First-principles data

Li2CuSn2 (I41/amd) / r2SCAN+rVV10 / enthalpy of formation: -0.33 eV/atom
Rb2Te3 (Pnma) / HSEsol / enthalpy of formation: -0.81 eV/atom
TlSn4Se8 (R-3m) / r2SCAN+rVV10 / enthalpy of formation: -0.42 eV/atom
ZrIr3Si2 (C2/m) / r2SCAN+rVV10 / enthalpy of formation: -0.90 eV/atom
HgSnS3 (C2221) / r2SCAN / enthalpy of formation: -0.33 eV/atom
manganese(III) fluoride (MnF3) (C2/c) / r2SCAN+U / enthalpy of formation: -2.77 eV/atom [experiment: formation enthalpy -1071 kJ/mol (298.15 K)]
ZrPd7 (P4/mmm) / r2SCAN / enthalpy of formation: -0.46 eV/atom
L12-ordered CuAu3 / r2SCAN / enthalpy of formation: -0.02 eV/atom [experiment: CuAu3 (phase not stated): formation enthalpy -16.1 kJ/mol (298 K)]